First-principles data

Task: estimate the DFT-r2SCAN result for Zr<sub>4</sub>S<sub>5</sub>O<sub>3</sub> (space group Pm) (remark: doubtful: the cell and its end members may not have kept one structure).
Answer: enthalpy of mixing ΔH<sub>mix</sub> from the Pnma end members ZrO<sub>2</sub> and ZrS<sub>2</sub> 75.09 meV/atom